Calculated properties

Q: What does HSE06 give for rhombohedral CsGeCl3 [R3m]?
A: The chain-to-chain alternation penalty (X, HSE06) is 0.26 eV/Å², the X-point cost of antiphase displacements within a chain from HSE06 is 7.1 eV/Å² and the lowest spring constant against tilt distortions with the HSE06 hybrid functional is 0.25 eV/Å² for each anion that moves.